First-principles data

| compound | case | functional | remark | initial-state part of the C 1s shift (relative to C bonded to H and 2 C in gaseous Hacac) [eV] |
|---|---|---|---|---|
| pristine In0.5Ga0.5As(110) | C atom (bonded to H and 2 C) of intact adsorbed acetylacetone (enol), 0.69 nm⁻² coverage | r²SCAN ΔSCF on r²SCAN+rVV10 geometries | not checked against measurements; the alloy is an ordered stand-in | 1.50 |